Simulation summary

Within vdW-DF3-opt1, Ti2AlC MAX phase in P63/mmc is found to have an electronic density of states near the Fermi level (within about 0.4 eV) of 0.402 states/eV per atom.
A neutral missing S atom (next to 4 Pb and 2 Sn) in lead cadmium tin sulfide (Pb₃CdSn₂S₆) in #2 (36-atom supercell) was studied in PBEsol, where its average outward relaxation of the first-neighbor shell around the defect equals -0.117 Å and its max. displacement of host atoms equals 0.289 Å.
SrMgAg₂In₂ intermetallic in #164 was studied in PET-OMat-S (machine-learned potential), where its lowest q = 0 optical phonon frequency ν_opt (minus sign if imaginary) equals 40.92 cm-1.
A neutral missing Ge atom (site 2 of 4) in ordered Sn₀.₁₂₅Ge₀.₆₂₅Si₀.₂₅ in #38 (32-atom supercell, elemental reference states) was studied in SCAN+rVV10 (remark: doubtful: it includes the strain energy of another functional's geometry), where its ΔEf equals 3.01 eV.
ZrTi₄Co intermetallic in #123 was studied in MACE-MPA-0 (machine-learned potential), where its atomic volume equals 16.8 Å3/atom.
Within HSE06, Pd replacing Pt (10-fold site) in CaPt₄Ga₆ intermetallic in #187 (1 out of 12) is found to have a substitution energy E_sub of 0.33 eV.
Within LDA, the (110) facet of HfZr₂Ag intermetallic in #123 (4.4 Å thick layer) is found to have an electronic density of states near the Fermi level (within about 0.2 eV) of 1.281 states/eV per atom.
Within optPBE-vdW, Zr₆SiSb₂(10-10) surface in #189 (19.5 Å thick layer) (remark: doubtful: it includes the strain energy of another functional's geometry) is found to have a surface formation energy of 1.51 J/m².
Within r²SCAN+D3(BJ), the (11-20) surface of NaCd4As3 in R-3m (11.1 Å film) is found to have an electronic density of states near the Fermi level (within about 0.2 eV) of 0.053 states/eV per atom.
A (001) film of Hf2Pd2Au (about 10 Å thick (on the ordered crystal's own axes), with Ni for the outermost Au) was studied in PBEsol, where its electronic density of states near the Fermi level (within about 0.2 eV) equals 0.660 states/eV per atom.
Within r²SCAN, the (100) facet of barium strontium oxide (BaSr₂O₃) in #71 (9.2 Å thick layer) is found to have an electron affinity χ of 1.00 eV.
Within PET-OMAD-S (machine-learned potential), Pb4Sn4Se2Te5S in C2/m is found to have an atomic volume of 30.1 Å3/atom.
BiAsS₃ in #62 was studied in r²SCAN, where its conduction-band effective mass equals 0.25 m0.
Within LDA (VWN), lanthanum platinum iodide (LaPtI) in #164 is found to have a conduction-band effective mass of 1.17 m0.
Nb replacing Ta in tantalum tin platinum sulfide (TaSnPtS₆) in #1 (1 out of 4) was studied in HSE06 (remark: doubtful: the cells may differ in a second way, such as a distortion that only some of them made, so their differences needn't come from the stated change), where its electronic density of states near the Fermi level (within about 0.4 eV) equals 0.147 states/eV per atom.
The (110) facet of Sc₄Ni₅Zn intermetallic in #123 (6.6 Å thick layer) was studied in HSEsol, where its electronic density of states near the Fermi level (within about 0.2 eV) equals 0.500 states/eV per atom.
Within LDA, the (101) facet of MgZrAg intermetallic in #129 (12.6 Å thick layer) is found to have an electronic density of states near the Fermi level (within about 0.2 eV) of 0.635 states/eV per atom.
barium palladium bismuth antimonide (BaPdBiSb) in #63 was studied in PBEsol, where its heat of formation equals -0.76 eV/atom.
Within r²SCAN, Pd replacing Cu (14-fold site) in Ir₃CoCu₂Al₆ intermetallic in #25 (1 out of 8) (remark: doubtful: it includes the strain energy of another functional's geometry) is found to have a substitution energy E_sub of -1.31 eV.
Within r²SCAN, Mn substituting for Cr (9-fold site) in Cr2As in P4/nmm (1 in 16) (remark: doubtful: the result may have an error that comes from the set-up or the analysis) is found to have a net spin magnetic moment per cell of 0.723 μ_B.
Within PBEsol, neutral Te on the Ga site (next to 3 Se and 1 Te) in Ga₂Se₂Te in #9 (40-atom supercell, elemental reference states) is found to have a ΔEf of 2.37 eV.
A neutral missing As atom in Y₄AsSe₃ in #221 (32-atom supercell, elemental reference states) was studied in PET-OMat-S (machine-learned potential), where its ΔEf equals 3.56 eV.
Within r²SCAN, Mg replacing Ga (next to 3 N) in Ga₄N₃As in #8 (1 out of 16) is found to have a length of lattice vector a of 12.63 Å, a b-axis length of 3.327 Å, a c lattice constant of 5.943 Å, an average of the 3 shortest interatomic distances from the doping site of 2.056 Å and a relative change in volume per atom of -0.053 %.
Cd₄ZnS₄Se(11-20) surface in #160 (4.1 Å thick layer) was studied in r²SCAN+D4, where its surface formation energy equals 0.47 J/m².